| Compound | Symmetry | System | Theory | Electron work function [eV] |
|---|---|---|---|---|
| ScRhAu₂ (001) surface | P4/mmm | ScRh termination above 2 Au | r²SCAN | 4.1 |
| Sc2NiIrAl4 | Amm2 | (100) surface, ending in half a plane of Al over ScNi | r²SCAN | 4.0 |
| MgIn (101) surface | P4/mmm | MgIn termination above MgIn | r²SCAN | 3.8 |
| Zr₅Te₈ (20-1) surface | C2/m | Zr termination above 4 Te | r2SCAN+rVV10 | 2.9 |
| Bi₃RhO₇ (110) surface | C222₁ | 2 Bi termination above 2 O | r²SCAN | 4.2 |
| Tb3NiSi2 | Pnma | (100) surface, ending in Si over Tb | r²SCAN | 3.5 |
| Sc3Mg3Rh2 | P-62m | (10-10) surface, ending in half a plane of ScMg over Mg | r²SCAN | 3.3 |
| tetragonal GeP (110) surface | - | GeP termination above GeP | r²SCAN | 4.5 |